DFT results

Formula  Case  Method  Remark  Result
wurtzite BeO  P63mc, stress-free  r2SCAN+rVV10  not checked against measurements; the wurtzite cell's phonons weren't tested  mean Be–X distance (X = bonded atom) 1.645 angstrom; effective number of nearest neighbors around Be 4
rock-salt MgO with 2 Be for Mg in 16 formula units  one quasi-random cell, stress-free, space group Cm  r2SCAN+rVV10  not checked against measurements  mean Be–X distance (X = bonded atom) 1.627 angstrom; shortest Be bond length 1.595 angstrom; effective number of nearest neighbors around Be 3; max. Be displacement from ideal site 0.78 angstrom; mean Mg–X distance (X = bonded atom) 2.083 angstrom; shortest Mg bond length 1.988 angstrom